DFT results

amorphous HfO2 with 6.7 OH per nm², tricarbonyl(trimethylenemethane)ruthenium adsorbed on a full inhibitor layer of butanethiol (bound by BuSH + OH* → C4H9S* + H2O; 3.3 per nm²), less one molecule per cell,, 1.19 nm² cell / HSE06-D3(BJ)//r2SCAN+rVV10 (remark: not checked against measurements; one patch of a glass that a learned potential made) / molecular adsorption energy (negative if bound): -0.73 eV
bare Ru(0001), bis(ethylcyclopentadienyl)ruthenium adsorbed on a full inhibitor layer of benzenethiol (bound by PhSH → C6H5S* + ½ H2; 1.9 per nm²), 1.57 nm² cell / r2SCAN+rVV10 / shortest distance from the molecule's H to an inhibitor's H: 2.07 Å / height of the precursor's Ru above the undisturbed layer's top heavy atom: 4.1 Å / net Bader charge of the adsorbed molecule: 0.00 e
TiN (100), bare, H2 adsorbed on a full inhibitor layer of pyrrole (bound by pyrrole → C4H4N* + ½ H2; 3.9 per nm²), 1.78 nm² surface unit cell / r2SCAN+rVV10 (remark: this method missed its lab check on layers' densities and losses; includes a rearrangement of the surface) / molecular adsorption energy (negative if bound): -0.15 eV
bare W(110), reaction MoO2Br2 → MoO2Br* + Br*, 1.13 nm² cell / r2SCAN+rVV10 (remark: this method missed its lab check on barriers; a higher saddle may lie on the way; the saddle may be that of another motion) / transition-state energy (relative to the separated reactants): -5.56 eV / largest barrier from a minimum on the path itself: 0.27 eV
α-cristobalite SiO2(101) with 4.9 single silanols per nm², methoxo(methyl)bis(methylcyclopentadienyl)hafnium adsorbed, 1.63 nm² cell / r2SCAN+rVV10 (remark: not checked against measurements) / molecular adsorption energy (negative if bound): -1.13 eV
bare (100) face of copper, reaction MoCl5 → MoCl4* + Cl* at a full inhibitor layer of (dimethylamino)trimethylsilane (bound by SiMe3(NMe2) → SiC5H14N* + ½ H2; 2.0 per nm²), 1.01 nm² surface unit cell / r2SCAN+rVV10 (remark: not checked against measurements; an unconfirmed saddle) / transition-state energy (relative to the separated reactants): -2.23 eV / shift of the transition-state energy by the inhibitor (inhibited less uninhibited surface, each at its best site): 1.97 eV
bare (110) face of molybdenum, reaction C11H19O2* + H2 → Hthd + H* at a full inhibitor layer of 2,2,6,6-tetramethyl-3,5-heptanedione (enol) (bound by Hthd → C11H19O2* + ½ H2; 1.3 per nm²), A = 1.54 nm², P = 10 Pa / transition-state theory on rev-vdW-DF2//r2SCAN+rVV10 (remark: r2SCAN+rVV10 missed its lab check on layers' densities and losses) / Arrhenius activation energy of desorption of the gaseous product (250 °C): 2.53 eV / log10 of the rate constant of desorption of the gaseous product in s⁻¹ (250 °C): -4.3
bare NiAl(110), reaction Hf(OtBu)4 → C16H35HfO4* + H* (by C-H scission; Hf(OtBu)4 = tetrakis(tert-butoxo)hafnium), 0.92 nm² cell / r2SCAN+rVV10 (remark: this method missed its lab check on barriers; crowded by its periodic images) / activation barrier (from the adsorbed state): 0.90 eV / transition-state energy (relative to the separated reactants): -1.09 eV
amorphous Si3N4 film surface with NH2 and NH site densities of 4.3 and 4.3 nm⁻², respectively, reaction C4H11O3Si* + H2 → Si(nBu)(OH)3 + H* at a full inhibitor layer of butyltrihydroxysilane (bound by Si(nBu)(OH)3 + NH2* → SiC4H11O3* + NH3; 3.4 per nm²), A = 1.16 nm², P = 10 Pa / transition-state theory on HSE06-D3(BJ)//r2SCAN+rVV10 (remark: r2SCAN+rVV10 missed its lab check on layers' densities and losses; its edge-sharing tetrahedra may be unusually reactive; one patch of a glass that a learned potential made; the slab has a lower form) / log10 of the net rate per site in s⁻¹, ignoring competing reactions (150 °C): -31.7 / log10 of the net rate per site in s⁻¹, ignoring competing reactions (250 °C): -25.2 / log10 of the net rate per site in s⁻¹, ignoring competing reactions (350 °C): -20.8 / log10 of the net rate per site in s⁻¹, ignoring competing reactions (450 °C): -17.6
amorphous Al2O3 with 7.2 OH per 100 Å² of surface, reaction O-H* + WCl5 → O-WCl4* + HCl at a full inhibitor layer of acetylacetone (enol) (bound by Hacac + OH* → C5H7O2* + H2O; 3.6 per nm²), less one molecule per cell,, A = 1.11 nm², P = 10 Pa / transition-state theory on rev-vdW-DF2//r2SCAN+rVV10 (remark: not checked against measurements; a product has no bond to the surface, and might desorb; a surface atom is drawn up, over an unknown barrier; from a constrained structure, not a true saddle; one patch of a glass that a learned potential made; the slab has a lower form; the top may be a constrained point on the way into the layer; with estimated vibrations) / log10 of the reverse rate constant in s⁻¹ (400 °C): 4.0
bare Cu(111) versus 4H-SiC(0001), with one H on each top Si atom, initial uptake of tetrakis(tert-butoxo)hafnium with no inhibitor, precursor partial pressure 10 Pa / transition-state theory on rev-vdW-DF2//r2SCAN+rVV10 (no better than guessing on published processes) (remark: this method missed its lab check on sticking probabilities; first steps on ideal surfaces, not a film's selectivity; the limits are for a further step that takes 1 s or no time; this approach missed its lab check on selectivity; uptake on H-terminated SiC is rough) / lower limit of log10 of the uptake rate on Cu(111) over that on H-terminated SiC (250 °C): 18.5 / lower limit of log10 of the uptake rate on Cu(111) over that on H-terminated SiC (350 °C): 14.0 / upper limit of log10 of the uptake rate on Cu(111) over that on H-terminated SiC (250 °C): 21.4 / upper limit of log10 of the uptake rate on Cu(111) over that on H-terminated SiC (350 °C): 18.3